DFT results

ordered InGa$_{0.5}$Al$_{0.5}$NP (#38) | r²SCAN | density 4.940 g/cm3 | mean nearest-neighbour (NN) spacing 2.140 angstrom | lattice parameter along the a axis 3.586 angstrom | b 7.527 angstrom | c lattice constant 10.37 angstrom | average distance d$_{avg}$ from Ga to the 4 nearest atoms 2.181 angstrom
pyrochlore lutetium hafnate | SevenNet-l3i5 (machine-learned potential) | formation energy per atom -3.55 eV atom⁻¹
W$_{2}$Ni (#140) | HSE06 | cell volume per atom 13.9 Å^3/atom
Ta$_{2}$WC$_{2}$Si (#107) | r²SCAN | density of electronic states g(E) within roughly 0.2 eV on either side of the Fermi level 0.401 states/eV per atom | isotropically averaged Drude plasma energy 4.167 eV | ħω_p,ab 5.040 eV | Drude plasma energy ħω_p along the c axis 1.139 eV | orientationally averaged ρλ figure of merit 13.64 10⁻¹⁶ Ω m² | in-plane ρλ product 9.506 10⁻¹⁶ Ω m²
CdGa2SnAs4 (I-42m) | PET-MAD-S 1.6 (machine-learned potential) | shear modulus (VRH average) 30.29 GPa | Young's modulus E in the Hill approximation 77.32 GPa | C$_{11}$ 83.49 GPa | C$_{12}$ 43.74 GPa | C$_{13}$ 44.49 GPa | C$_{33}$ 86.01 GPa
Ti$_{4}$Ru (#166) | HSE06 | density of electronic states g(E) within roughly 0.4 eV on either side of the Fermi level 0.555 states/eV per atom | shear modulus (VRH average) 82.50 GPa | Young's modulus E in the Hill approximation 210.4 GPa | C$_{11}$ 256.9 GPa | C$_{12}$ 102.4 GPa | C$_{13}$ 90.27 GPa
InAl3P2SbAs (Cm) | PET-OMAD-S (machine-learned potential) | bulk modulus K 65 GPa
NiAlGe (#216), external pressure of 16 GPa | LDA | cell volume per atom 12.8 Å^3/atom
TaV$_{2}$N$_{3}$ (#155) | MS-B86bl | cell volume per atom 9.4 Å^3/atom
In$_{3}$BP$_{4}$ (#115) | LDA | cell volume per atom 20.7 Å^3/atom
TiNi$_{2}$ (#227) | GGA-PBEsol | cell volume per atom 12.1 Å^3/atom
ZrVSb (#139) | r²SCAN (remark: without LO-TO splitting) | maximum zone-center phonon frequency (no LO-TO splitting) 286 cm-1
CoIn$_{4}$ (#139) | HSE06 (remark: doubtful: a missing or small moment may come from starting with too little spin, or none) | density of electronic states g(E) within roughly 0.4 eV on either side of the Fermi level 0.595 states/eV per atom | maximum zone-centre phonon frequency ω$_{max}$ of the modelled cell 199.4 cm-1
ZrAgCu$_{4}$ (#216) | OFR2 | density of electronic states g(E) within roughly 0.2 eV on either side of the Fermi level 0.548 states/eV per atom
PdCo$_{8}$ (#139), (001) plane strained biaxially by +3% | MEAM (force field) | energy relative to the unstrained structure 21.37 meV/atom | mean biaxial stress (tension positive) 9.011 GPa
ordered Cd$_{0.8}$Hg$_{0.2}$S$_{0.6}$Se$_{0.4}$ (#44) | PET-OMat-S+D3(BJ) (machine-learned potential) | cell volume per atom 26.7 Å^3/atom